transition-state theory on rev-vdW-DF2//r2SCAN+rVV10 (no better than guessing on published processes) run on clean molybdenum (110) versus OH-terminated amorphous SiO2 (4.1 OH/nm²), initial uptake of MoOF4 after the inhibitor aniline (100 Pa; a layer with a one-molecule gap in each cell wherever it stays), precursor at 10 Pa (remark: this method missed its lab check on sticking probabilities; first steps on ideal surfaces, not a film's selectivity; one patch of a glass that a learned potential made; the slab has a lower form; this approach missed its lab check on selectivity; uptake on Mo(110) may be too high) finished: log10 of the uptake selectivity for Mo(110) over SiO2 (ratio of rates) at 250 °C = 0.7, log10 of the uptake selectivity for Mo(110) over SiO2 (ratio of rates) at 400 °C = 1.5, log10 of the uptake selectivity for Mo(110) over SiO2 (ratio of rates) at 550 °C = 2.1